Simulation summary

AlZr$_{3}$N$_{2}$ in P6$_{3}$/mmc, hexagonal, O$_\text{N}$, 1 in 12 by OFR2 -> N(E) within ~0.4 eV of E$_{F}$ 0.399 states/eV per atom
W$_{2}$TaN$_{3}$ in P3m1, trigonal by HISS -> N(E) within ~0.4 eV of E$_{F}$ 0.461 states/eV per atom
Hf6MnAs2 in P-62m, Si substituting for As, 1 in 6 by DFT-PBEsol -> N(E) within ~0.4 eV of E$_{F}$ 0.838 states/eV per atom, degree of spin polarisation around E$_{F}$ -0.09 %, net magnetic moment of the simulation cell (spin only) 2.022 μ_B, maximum atom-resolved spin moment 0.563 μ_B
YbGa2Al2 in I4/mmm by DFT-PBEsol -> N(E) within ~0.4 eV of E$_{F}$ 1.165 states/eV per atom
HfZr2N3 in P-6m2 by DFT-PBEsol -> N(E) within ~0.4 eV of E$_{F}$ 0.245 states/eV per atom
Si$_{4}$C in Imm2, orthorhombic, V$_\text{Si}^{0}$ (site 3 of 5), 30-atom cell by GFN1-xTB (tight binding) -> N(E) within ~0.4 eV of E$_{F}$ 0.086 states/eV per atom
FeCu$_{2}$GeSe$_{4}$ in Fmm2, orthorhombic, Ga$_\text{Ge}$, 1 in 4 by DFT-PBEsol -> N(E) within ~0.4 eV of E$_{F}$ 0.426 states/eV per atom, net magnetic moment of the simulation cell (spin only) 0.043 μ_B, maximum atom-resolved spin moment 3.046 μ_B
Pt$_{3}$CoFe$_{2}$ in P4/mmm, tetragonal, Ni$_\text{Co}$, 12.5% Ni by DFT-PBEsol -> N(E) within ~0.4 eV of E$_{F}$ 0.929 states/eV per atom, degree of spin polarisation around E$_{F}$ -41.61 %, net magnetic moment of the simulation cell (spin only) 69.38 μ_B, maximum atom-resolved spin moment 2.941 μ_B
γ-Ti3O5 in C2/c, Hf substituting for Ti (site 2 of 2), 1 in 12 by DFT-PBEsol -> N(E) within ~0.4 eV of E$_{F}$ 0.648 states/eV per atom
Sc$_{3}$SiSe$_{2}$ in Immm, orthorhombic by MVS -> N(E) within ~0.4 eV of E$_{F}$ 0.323 states/eV per atom
Ag$_{2}$Ba$_{3}$ in R$\bar{3}$, rhombohedral, La$_\text{Ba}$ (14-fold site), 1 in 18 by DFT-r2SCAN -> N(E) within ~0.4 eV of E$_{F}$ 1.006 states/eV per atom
AlTi$_{8}$C$_{4}$ in C2/m, monoclinic by DFT-PBEsol (remark: doubtful: it relaxed to a cell whose proportions differ from the given one's by over 8%) -> N(E) within ~0.4 eV of E$_{F}$ 0.611 states/eV per atom
Pt7Cu in Fm-3m, Pd substituting for Pt (next to 12 Pt), 1 in 28 by r2SCAN+rVV10 -> N(E) within ~0.4 eV of E$_{F}$ 1.106 states/eV per atom
YPd5Si in P4/mmm, neutral Si-on-Pd antisite (11-fold site), 28-atom cell by DFT-PBEsol -> N(E) within ~0.4 eV of E$_{F}$ 0.290 states/eV per atom
AgCo in P$\bar{3}$m1, trigonal, Fe$_\text{Co}$ (3-fold site), 6.25% Fe by r2SCAN+rVV10 -> N(E) within ~0.4 eV of E$_{F}$ 0.612 states/eV per atom, maximum atom-resolved spin moment 3.100 μ_B
Co$_{4}$Mn$_{8}$SiGe$_{3}$ in P$\bar{4}$3m, cubic by DFT-PBEsol -> N(E) within ~0.4 eV of E$_{F}$ 0.763 states/eV per atom, degree of spin polarisation around E$_{F}$ 64.61 %, maximum atom-resolved spin moment 2.790 μ_B